Simulation summary

Task: estimate the r2SCAN+rVV10 result for the band of the Si-O stretch of OH bonded to Si (mixed with the motion of the slab's own bonds; bend of OH bonded to Si; the higher in wavenumber of 2 such; one mode per cell) on α-cristobalite SiO2(101) with 4.9 single silanols per nm² (1.6 nm² cell) (remark: not checked against measurements).
Answer: IR intensity per cell with the field normal to the surface 210 km/mol